Simulation summary

Crystal  Space group  Method  Result
hexagonal AgBiTeSe  P6_3mc  HSE06  theoretical electronic band gap 1.3 eV
tetragonal zirconium phosphide ZrP2  I4/mcm  r2SCAN  density of states at the Fermi energy 0.14 per eV per atom
rhombohedral Sc-Cu-Zn compound Sc2Cu2Zn15  R-3m  r2SCAN  elastic modulus c11 176 GPa; elastic modulus c12 70.7 GPa; elastic modulus c13 61.7 GPa; elastic modulus c33 184 GPa; elastic modulus c44 46.0 GPa; elastic modulus c14 -4.1 GPa
Fe2Ni6Ir  C2/m  r2SCAN  saturation magnetization 1.25 T; spin polarisation P(E_F) -59 %
Ti3Pd2Pt3  Immm  r2SCAN  λ at the reflectance dip 600 nm; minimum reflectance of the dip 50 %
hexagonal Ba-Ag-Sn compound Ba2Ag3Sn6  P-62m  r2SCAN  nearest-neighbour Ag–Sn distance 2.78 Å; nearest-neighbour Ba–Sn distance 3.57 Å
Ta2Nb3W3  Immm  r2SCAN  Re ε_r at 633 nm wavelength -2.5; imaginary part of the relative permittivity at 633 nm 22
monoclinic lithium protactinium cobalt hydride Li2PaCoH8  P2/m  r2SCAN  nearest-neighbour Co–H distance 1.55 Å; nearest-neighbour Li–H distance 1.79 Å; nearest-neighbour Pa–H distance 2.35 Å